Computed values

Ge1 Sb2 Sn1 Te5(010) slab [Cm, No. 8], 6.2 Å film by PBE -> ionization potential 4.54 eV
C1 Si3 [Imm2, No. 44], neutral Hᵢ, 40-atom cell by r²SCAN -> maximum displacement of a host atom from its unrelaxed position 0.062 Å